PET-MAD, on structures that it relaxed and DFT didn't gives a Cr23C6-type Co₂₃B₆(1 1 1) slab (remark: on (111), nearest to Co) an energy barrier for N₂(ads) dissociation from a machine learning force field (MLFF), with structures optimised by the same model of 0.29 eV and a N₂ dissociation final-state energy EFS (adjacent fragments, ML potential energies and geometries) of -2.34 eV.